DFT results

Ca$_5$Cu$_2$Ga$_2$As$_4$S$_2$ in R3m, No. 160 by r2SCAN+rVV10 -> crystallographic density D$_x$ 4.26 g/cc, energy above the convex hull of competing phases 10 meV per atom, atomisation energy per atom 4.21 eV/atom
HgZn$_2$Si$_3$As$_6$ in Pna2$_1$, No. 33 by DFT-r2SCAN -> crystallographic density D$_x$ 5.37 g/cc, energy above the convex hull of competing phases 27 meV per atom, atomisation energy per atom 3.07 eV/atom
TaRh$_2$B$_2$ in P3$_1$, No. 144 by DFT-r2SCAN -> crystallographic density D$_x$ 11.07 g/cc, atomisation energy per atom 6.53 eV/atom, density of states at the Fermi level 0.501 per eV per atom
LiAgCdAl$_2$S$_5$ in C222, No. 21 by r2SCAN+rVV10 -> crystallographic density D$_x$ 3.46 g/cc, energy above the convex hull of competing phases 34 meV per atom, atomisation energy per atom 3.97 eV/atom
Cu$_4$WO$_5$ in I4, No. 79 by DFT-r2SCAN -> crystallographic density D$_x$ 6.62 g/cc, energy above the convex hull of competing phases 42 meV per atom, atomisation energy per atom 4.97 eV/atom
PdMo$_{13}$S$_{26}$ in R3, No. 146 by HSE06+D3 -> crystallographic density D$_x$ 5.37 g/cc, energy above the convex hull of competing phases 37 meV per atom
Sr2ThIr8PbGe6Si2 in P4/mmm by DFT-r2SCAN -> crystallographic density D$_x$ 11.91 g/cc, energy above the convex hull of competing phases 61 meV per atom, atomisation energy per atom 5.77 eV/atom, density of states at the Fermi level 0.32 per eV per atom
La8Ac3Cr4ThN20 in P4 by DFT-r2SCAN -> crystallographic density D$_x$ 7.72 g/cc, energy above the convex hull of competing phases -4 meV per atom, atomisation energy per atom 5.80 eV/atom, density of states at the Fermi level 0.19 per eV per atom